{"compound": "SrPbGeO4", "space_group": "P2_12_12_1, No. 19", "method": "hybrid DFT (HSE06)", "calculated direct gap Eg^dir [eV]": 4.87, "calculated density [g cm⁻³]": 6.46, "energy relative to the most stable decomposition products [meV per atom]": -4}
{"compound": "gold dichloride", "space_group": "P-1, No. 2", "method": "r2SCAN+rVV10", "bulk modulus B0 [GPa]": 19}
{"compound": "weberite-type calcium pyroantimonate", "method": "DFT (r2SCAN)", "high-frequency dielectric constant ε∞ (r2SCAN)": 3.65}
{"compound": "Tl4Ca3O9", "space_group": "Cm", "method": "r2SCAN0, of the electrons alone, at long wavelengths", "optical anisotropy Δn": 0.030, "refractive index (RI)": 2.113}
{"compound": "Zr4GeTe5", "space_group": "C2/m, No. 12", "method": "r2SCAN+rVV10", "volume [A^3/atom]": 27.4}
{"compound": "AgCoF6", "space_group": "P-1, No. 2", "method": "hybrid DFT (HSE06)", "calculated band gap Eg [eV]": 1.92}
{"compound": "Y5W2O12", "space_group": "C2/m, No. 12", "method": "r2SCAN+U", "remark": "the magnetic order is undecided", "site magnetic moment (max.) [Bohr magnetons]": 0.18, "saturation magnetization [T]": 0.05, "energetic preference for ferromagnetism over the lowest-lying alternative ordering [meV per magnetic atom]": 0.0}
{"compound": "Y4IrAg", "space_group": "F-43m, No. 216", "method": "DFT (r2SCAN)", "enthalpy of formation [eV per atom]": -0.50}